Computed values

Crystal  Symmetry  Functional  ΔH_f [eV/atom]
Ba2CuZn7  P-4m2  r2SCAN  -0.2
Cl8 K3 Mg1 Rb3  R-3m  r2SCAN+rVV10  -2.3